With r2SCAN, we obtain for GeNbRh in F-43m, cubic a formation energy of -0.67 eV per atom.
Calculations on ordered NbTaGe0.5Si0.5 in P4mm, tetragonal with MACE-MPA-0 (machine-learned potential) (remark: doubtful: the cell is unstable against strain in DFT) yield an elastic constant C11 of 211.8 GPa, an elastic constant C12 of 230.4 GPa, an elastic constant C13 of 124.9 GPa, an elastic constant C33 of 368.7 GPa and an elastic constant C44 of 81.73 GPa.